First-principles data

Within AM05, ordered InTe$_{0.5}$S$_{0.5}$ [Pmn2$_{1}$, orthorhombic] (remark: doubtful: it includes the strain energy of another functional's geometry) is found to have a ΔE$_{mix}$ vs. Pnnm InS and Pnnm InTe of 31.93 meV/atom.